According to RPA@r²SCAN, Cr2Mn3In in P4/mmm has a formation energy of 0.11 eV/atom.

At the r²SCAN level, orthorhombic HgCd₂Se₂Te in Imm2 shows a formation energy of -0.54 eV/atom.

According to r²SCAN, tetragonal Mn₂HfP₂ in I4/mmm has a formation energy of -0.69 eV/atom.

According to PET-OMAD-S (machine-learned potential), Zr2PdAuGa2 in P-3m1 (2 + 2 superlattice) has a formation energy of -0.71 eV/atom.

According to HSE06, orthorhombic Ni₅Cu₅Mn₂ in Pmc2₁ (superlattice with a 2 + 2 repeat) (remark: doubtful: it includes the strain energy of another functional's geometry) has a formation energy of -0.01 eV/atom.

According to PBEsol, orthorhombic GaAlPt₂Rh in Cmmm (superlattice with a 1 + 1 repeat) has a formation energy of -0.71 eV/atom.

At the PET-OMat-S (machine-learned potential) level, orthorhombic GaCoFeMn in Pmm2 (superlattice with a 2 + 2 repeat) shows a formation energy of -0.13 eV/atom.

At the r²SCAN level, monoclinic ordered Ba₀.₅Sr₀.₅NiSn in P2₁/m (superlattice with a 2 + 2 repeat) shows a formation energy of -0.49 eV/atom.

At the MS-PBEl level, orthorhombic WTaAs₂ in Pmc2₁ (superlattice with a 1 + 1 repeat) shows a formation energy of -0.25 eV/atom.

According to PBEsol, orthorhombic GaZr₃N in Cmcm has a formation energy of -1.19 eV/atom.

According to PBEsol, rhombohedral Ru₃VNbGe₂ in R3m (superlattice with a 2 + 2 repeat) has a formation energy of -0.37 eV/atom.

According to HSE06, tetragonal BiGaInAs in P4̄m2 (superlattice with a 2 + 2 repeat) (remark: doubtful: it includes the strain energy of another functional's geometry) has a formation energy of -0.16 eV/atom.

According to PET-OMat-S (machine-learned potential), L12 TiZn3 in Pm-3m has a formation energy of -0.21 eV/atom.

According to PET-OMat-S (machine-learned potential), Sr2Mg2BiSb in I4mm (1 + 1 superlattice) has a formation energy of -0.65 eV/atom.

According to PBEsol, cubic InGd₃O in Pm3̄m has a formation energy of -1.52 eV/atom.

According to RPA@r²SCAN, tetragonal TaP in I4₁md has a formation energy of -1.02 eV/atom.

At the LDA level, tetragonal Ga₂S₂Te in I4₁md shows a formation energy of -0.61 eV/atom.

At the PET-OMAD-S (machine-learned potential) level, orthorhombic GaTa₃ in Cmcm shows a formation energy of -0.15 eV/atom.

According to HSE06, orthorhombic ordered Ba₀.₅Ca₀.₅O₂ in Cmme (superlattice with a 2 + 2 repeat) has a formation energy of -1.90 eV/atom.

At the r²SCAN level, tetragonal CoRu₂MgC in P4/mmm shows a formation energy of 0.04 eV/atom.

According to PBEsol, orthorhombic NiCo₄ in Immm has a formation energy of 0.01 eV/atom.

At the PET-OMat-S (machine-learned potential) level, hexagonal SnZr₃ in P6₃/mmc shows a formation energy of -0.36 eV/atom.

According to r²SCAN-L, tetragonal ZnAuMg₂Ba in I4mm (remark: doubtful: it includes the strain energy of another functional's geometry) has a formation energy of -0.40 eV/atom.

According to HSE06, Mn2Co4SiGe in P4/mmm (1 + 1 superlattice) (remark: doubtful: it includes the strain energy of another functional's geometry) has a formation energy of -0.31 eV/atom.

At the HSE06 level, Hg2ZnCdS4 in Cm (1 + 1 superlattice) shows a formation energy of -0.52 eV/atom.

At the PBEsol level, cubic CoNbTaTi in F4̄3m shows a formation energy of -0.09 eV/atom.

According to r²SCAN, orthorhombic Rh₂MnLa₂ in Immm has a formation energy of -0.62 eV/atom.

According to LDA, hexagonal NiSrS₃ in P6₃/mmc (remark: doubtful: it includes the strain energy of another functional's geometry) has a formation energy of -0.99 eV/atom.

According to PBEsol, cubic RhSr₂ in Fm3̄m has a formation energy of -0.07 eV/atom.

At the OFR2 level, Co2Ni3Pt3Al4 in Pm (1 + 1 superlattice) (remark: doubtful: it includes the strain energy of another functional's geometry) shows a formation energy of -0.45 eV/atom.

At the RPA@PBEsol level, cubic NiV₃ in Pm3̄n (remark: doubtful: it includes the strain energy of another functional's geometry) shows a formation energy of -0.14 eV/atom.

According to PBEsol, MoAs in I41md has a formation energy of -0.26 eV/atom.